First-principles data

Al6Ni2CoRu3 (space group No. 139), neutral nickel monovacancy, 24-atom cell, from the pure elements by DFT (r2SCAN) -> E_f 1.9 eV
ZnPd9Cr2 (space group No. 123), iron dopant on a chromium site, 1 in 8 by DFT (r2SCAN) (remark: not the ground state; doubtful: it includes the strain energy of another functional's geometry) -> substitution energy E_sub 0.0 eV